r2SCAN run on hafnium dodecaboride in Fm-3m finished: bulk elastic modulus = 242 GPa